Calculated properties

Cu3Ag3Sn2 (Pmm2), +2% biaxial strain in the (001) plane, other dimensions held by PBEsol (remark: doubtful) => elastic strain energy 8.452 meV per atom
rocksalt LaN (#225), uniaxially strained by +2.4% along [001], zero transverse strain by MACE-MPA-0 (machine-learned potential) => elastic strain energy 5.844 meV per atom, stress along the uniaxial loading direction (positive for tension) 3.978 GPa